First-principles data

r2SCAN+D4 predicts that Bi5SbTe4S5 (space group Cm, monoclinic) (remark: doubtful: it includes the strain energy of another functional's geometry) has a mixing energy relative to Bi5SbTe9 and Bi5SbS9 in the Cm structure of 23.07 meV atom⁻¹.